Computed values

Calculations on hafnium on the indium site adjacent to hafnium on the indium site in monoclinic IGZO (InGaZnO4) in P2/m, monoclinic (Ga and Zn ordered in rows, charge +2, on the In site with 6 O at 2.17 to 2.23 Å, atom: O with 1 Zn at 2.08 Å, 2 Hf at 2.09 to 2.18 Å and 1 In at 2.19 Å, 2.1 Å from the defect) with PBEsol ΔSCF on r2SCAN geometries (remark: such values missed their lab check) yield a core-level O 1s binding-energy shift (relative to the same site in the perfect crystal) of 0.69 eV and a core-level O 1s binding-energy shift (relative to the mean over O's sites in the perfect crystal) of 0.45 eV.